Calculated properties

Q: What does r2SCAN with HSE06 band edges give for Cd on the In site in ordered In0.5Al0.5P [P-4m2] (best-case growth conditions for incorporation, μ_Cd = -0.07 eV and μ_In = -0.49 eV with the elemental standard states as zero) (remark: not checked against measurements)?
A: The defect formation energy of the 0 charge state for EF at the valence band edge is 1.20 eV, the defect formation energy of the -1 charge state for EF at the valence band edge is 1.34 eV and the formation energy (EF = Eg/2) is 0.21 eV.

Q: What does r2SCAN with HSE06 band edges give for B on the O site in cubic lanthanum oxide [Ia-3] (best-case growth conditions for incorporation, μ_B = -0.77 eV and μ_O = -6.12 eV with the elemental standard states as zero) (remark: not checked against measurements)?
A: The defect formation energy of the -2 charge state for EF at the valence band edge is 11.63 eV, the defect formation energy of the -3 charge state for EF at the valence band edge is 16.38 eV and the formation energy (EF = Eg/2) is -1.65 eV.

Task: estimate the r2SCAN with HSE06 band edges + a hydrogenic model with r2SCAN's band mass result for interstitial Na in Ga7AlAs8 [F-43m] (an ordered alloy, in the growth that favours it most, with chemical potentials relative to the elements of -0.63 eV for Na) (remark: a lower state may be missing; not checked against measurements).
Answer: defect formation energy of the 0 charge state for EF at the valence band edge 1.97 eV

Task: estimate the r2SCAN with HSE06 band edges result for Re on the Ga site in α-gallium oxide (best-case growth conditions for incorporation, μ_Re = 0 eV and μ_Ga = -1.48 eV with the elemental standard states as zero) (remark: not checked against measurements).
Answer: defect formation energy of the +3 charge state for EF at the valence band edge -6.01 eV, defect formation energy of the +2 charge state for EF at the valence band edge -4.20 eV, defect formation energy of the +1 charge state for EF at the valence band edge -1.91 eV and formation energy (EF = Eg/2) 0.41 eV

Task: estimate the r2SCAN with HSE06 band edges result for Pt on the Sn site in zinc orthostannate [P4_122] (best-case growth conditions for incorporation, μ_Pt = 0 eV and μ_Sn = -3.41 eV with the elemental standard states as zero) (remark: not checked against measurements).
Answer: defect formation energy of the +1 charge state for EF at the valence band edge -1.07 eV, defect formation energy of the 0 charge state for EF at the valence band edge 0.01 eV and formation energy (EF = Eg/2) 0.01 eV

Q: What does r2SCAN+rVV10 with HSE06 band edges give for Cd on the Mo site in 2H-molybdenum diselenide (best-case growth conditions for incorporation, μ_Cd = -1.45 eV and μ_Mo = -2.27 eV with the elemental standard states as zero) (remark: not checked against measurements)?
A: The defect formation energy of the +1 charge state for EF at the valence band edge is 3.96 eV, the defect formation energy of the 0 charge state for EF at the valence band edge is 4.10 eV, the defect formation energy of the -1 charge state for EF at the valence band edge is 4.40 eV, the defect formation energy of the -2 charge state for EF at the valence band edge is 5.45 eV, the defect formation energy of the -3 charge state for EF at the valence band edge is 6.91 eV and the formation energy (EF = Eg/2) is 3.70 eV.

Q: What does r2SCAN with HSE06 band edges give for Cd on Ti's site in cubic SrTiO3 [Pm-3m] (in the growth that favours it most, with chemical potentials relative to the elements of -1.42 eV for Cd and -8.87 eV for Ti) (remark: not checked against measurements)?
A: The defect formation energy of the 0 charge state for EF at the valence band edge is 3.23 eV, the defect formation energy of the -1 charge state for EF at the valence band edge is 4.02 eV, the defect formation energy of the -2 charge state for EF at the valence band edge is 4.68 eV and the formation energy (EF = Eg/2) is 1.35 eV.

Q: What does r2SCAN with HSE06 band edges give for interstitial Pd in HfSiO4 [I41/amd] (in the growth that favours it most, with chemical potentials relative to the elements of 0 eV for Pd) (remark: a lower state may be missing; not checked against measurements)?
A: The defect formation energy of the +2 charge state for EF at the valence band edge is -0.20 eV, the defect formation energy of the +1 charge state for EF at the valence band edge is 2.14 eV, the defect formation energy of the 0 charge state for EF at the valence band edge is 5.58 eV, the defect formation energy of the -1 charge state for EF at the valence band edge is 11.56 eV, the defect formation energy of the -2 charge state for EF at the valence band edge is 16.66 eV and the defect formation energy of the -3 charge state for EF at the valence band edge is 23.62 eV.

Q: What does r2SCAN with HSE06 band edges give for Co on the Ga site in ordered Ga0.75Al0.25P [P-43m] (atomically ordered alloy, growth limit most favourable to defect formation, cobalt and gallium chemical potentials of -0.53 and -0.54 eV, respectively, measured from the elements) (remark: the defect may not keep this charge in a larger cell; an unsure finite-size correction; not checked against measurements)?
A: The defect formation energy of the -3 charge state for EF at the valence band edge is 7.61 eV.

Task: estimate the r2SCAN with HSE06 band edges result for interstitial O in InAl3P4 [P-43m] (an ordered alloy, in the growth that favours it most, with chemical potentials relative to the elements of -4.52 eV for O) (remark: a lower state may be missing; not checked against measurements).
Answer: defect formation energy of the 0 charge state for EF at the valence band edge 2.63 eV, defect formation energy of the -2 charge state for EF at the valence band edge 5.88 eV and formation energy (EF = Eg/2) 2.63 eV

Q: What does r2SCAN with HSE06 band edges give for As on the O site in B-tantalum pentoxide (occupying the 8f lattice site, whose first shell has 2 tantalum atoms at 1.92 Å on average, under growth best suited to forming it, with element-referenced chemical potentials of 0 eV (arsenic) and -3.69 eV (oxygen)) (remark: an unsure finite-size correction; not checked against measurements)?
A: The defect formation energy of the +7 charge state for EF at the valence band edge is -15.96 eV and the formation energy (EF = Eg/2) is -0.35 eV.

Q: What does r2SCAN+rVV10 with HSE06 band edges give for a Cu interstitial defect in ordered Mg0.5Zn0.5Se [P-4m2] (ordered alloy, at the chemical-potential limit that minimizes the defect formation energy, μ_Cu = 0 eV referenced to the element) (remark: a lower state may be missing; not checked against measurements)?
A: The defect formation energy of the +1 charge state for EF at the valence band edge is -0.44 eV, the defect formation energy of the -1 charge state for EF at the valence band edge is 5.44 eV and the formation energy (EF = Eg/2) is 1.03 eV.

Task: estimate the r2SCAN+rVV10 with HSE06 band edges result for W on the Ge site in ordered GeSe0.75S0.25 [P-1] (ordered alloy, 2i site, 1 S + 2 Se nearest neighbours at a mean 2.53 Å, under the growth conditions most favourable to the defect, Δμ_W = -1.54 eV, Δμ_Ge = 0 eV) (remark: not checked against measurements).
Answer: defect formation energy of the -2 charge state for EF at the valence band edge 5.52 eV and formation energy (EF = Eg/2) 3.54 eV

Q: What does r2SCAN with HSE06 band edges give for Cl on As's site in Al8SbAs7 [F-43m] (an ordered alloy, on the 24g site with 4 Al neighbours at a mean 2.47 Å, in the growth that favours it most, with chemical potentials relative to the elements of -2.37 eV for Cl and -1.25 eV for As) (remark: not checked against measurements)?
A: The defect formation energy of the +2 charge state for EF at the valence band edge is 0.28 eV, the defect formation energy of the +1 charge state for EF at the valence band edge is 1.62 eV, the defect formation energy of the 0 charge state for EF at the valence band edge is 2.17 eV, the defect formation energy of the -2 charge state for EF at the valence band edge is 6.34 eV and the formation energy (EF = Eg/2) is 1.94 eV.

Task: estimate the HSE06 hybrid DFT result for As on O's site in Dy2O3 [Ia-3] (with the pure elements as reservoirs) (remark: an unsure finite-size correction; the guest's 4f shell is frozen; not checked against measurements).
Answer: defect formation energy of the +7 charge state for EF at the valence band edge -3.84 eV

Q: What does r2SCAN+rVV10 with HSE06 band edges give for Ru on the Pb site in rock-salt lead selenide (best-case growth conditions for incorporation, μ_Ru = 0 eV and μ_Pb = -0.51 eV with the elemental standard states as zero) (remark: not checked against measurements)?
A: The defect formation energy of the -3 charge state for EF at the valence band edge is 5.14 eV, the defect formation energy of the -4 charge state for EF at the valence band edge is 6.25 eV and the formation energy (EF = Eg/2) is 2.26 eV.

Q: What does r2SCAN+rVV10 with HSE06 band edges give for Er on Al's site in GaAlSb2 [P-4m2] (an ordered alloy, in the growth that favours it most, with chemical potentials relative to the elements of -2.23 eV for Er and -0.06 eV for Al) (remark: the defect may not keep this charge in a larger cell; the guest's 4f shell is frozen; not checked against measurements)?
A: The defect formation energy of the -1 charge state for EF at the valence band edge is 3.88 eV.

Q: What does r2SCAN+rVV10 with HSE06 band edges give for a Pd interstitial defect in GeAsSe [Pnna] (dopant-favourable growth limit, μ_Pd − μ_Pd(elemental) = -0.86 eV) (remark: a lower state may be missing; not checked against measurements)?
A: The defect formation energy of the +2 charge state for EF at the valence band edge is 0.16 eV, the defect formation energy of the +1 charge state for EF at the valence band edge is 0.61 eV, the defect formation energy of the 0 charge state for EF at the valence band edge is 1.35 eV and the formation energy (EF = Eg/2) is 1.35 eV.

Task: estimate the HSE06 hybrid DFT result for Sn on the Te site in rhombohedral antimony telluride (Wyckoff position 6c, 3-fold coordinated by Sb, mean distance 3.00 Å, elemental reservoirs) (remark: an unsure finite-size correction; a lower state may be missing; not checked against measurements).
Answer: defect formation energy of the 0 charge state for EF at the valence band edge 0.97 eV

Task: estimate the r2SCAN with HSE06 band edges + a polaron self-interaction correction result for Ca on the Zr site in zircon-type ZrSiO4 (best-case growth conditions for incorporation, μ_Ca = -5.95 eV and μ_Zr = -9.04 eV with the elemental standard states as zero) (remark: not checked against measurements).
Answer: defect formation energy of the -1 charge state for EF at the valence band edge 5.59 eV

Q: What does r2SCAN with HSE06 band edges give for Ir on the Ga site in ordered Ga0.125Al0.875N [Cm] (atomically ordered alloy, growth limit most favourable to defect formation, iridium and gallium chemical potentials of -0.98 and -0.27 eV, respectively, measured from the elements) (remark: not checked against measurements)?
A: The defect formation energy of the +2 charge state for EF at the valence band edge is 2.58 eV, the defect formation energy of the +1 charge state for EF at the valence band edge is 4.22 eV, the defect formation energy of the 0 charge state for EF at the valence band edge is 6.59 eV, the defect formation energy of the -1 charge state for EF at the valence band edge is 9.79 eV, the defect formation energy of the -2 charge state for EF at the valence band edge is 14.06 eV and the formation energy (EF = Eg/2) is 6.59 eV.

Task: estimate the r2SCAN with HSE06 band edges result for Rh on the Hf site in ordered Hf0.5Zr0.5O2 [Cmmm] (best-case growth conditions for incorporation, μ_Rh = -0.32 eV and μ_Hf = -8.85 eV with the elemental standard states as zero) (remark: an unsure finite-size correction; the host itself is unstable; the chemical potentials are unsure; not checked against measurements).
Answer: defect formation energy of the -5 charge state for EF at the valence band edge 20.44 eV

Q: What does r2SCAN with HSE06 band edges give for interstitial Au in zinc-blende CdS [F-43m] (in the growth that favours it most, with chemical potentials relative to the elements of 0 eV for Au) (remark: a lower state may be missing; not checked against measurements)?
A: The defect formation energy of the +1 charge state for EF at the valence band edge is -0.02 eV and the formation energy (EF = Eg/2) is 1.03 eV.

Q: What does r2SCAN+rVV10 with HSE06 band edges give for Ag on the Mo site in 2H-molybdenum ditelluride [P6_3/mmc] (best-case growth conditions for incorporation, μ_Ag = -0.12 eV and μ_Mo = -0.92 eV with the elemental standard states as zero) (remark: not checked against measurements)?
A: The defect formation energy of the +1 charge state for EF at the valence band edge is 2.48 eV, the defect formation energy of the 0 charge state for EF at the valence band edge is 2.94 eV, the defect formation energy of the -1 charge state for EF at the valence band edge is 3.65 eV, the defect formation energy of the -2 charge state for EF at the valence band edge is 4.70 eV and the formation energy (EF = Eg/2) is 2.94 eV.